{"compound": "InVHf2", "space_group": "P4/mmm, tetragonal", "method": "PET-OMat-S (machine-learned potential)", "average volume per atom [Å3/atom]": 20}
{"compound": "ordered Cd0.5Zn0.5S", "space_group": "R3m, rhombohedral", "method": "SG4", "average volume per atom [Å3/atom]": 22}
{"compound": "TiHf3N", "space_group": "Pm-3m, cubic", "method": "rSCAN", "average volume per atom [Å3/atom]": 17}
{"compound": "Cd4PbSe5", "space_group": "Imm2, orthorhombic", "method": "r²SCAN", "average volume per atom [Å3/atom]": 31}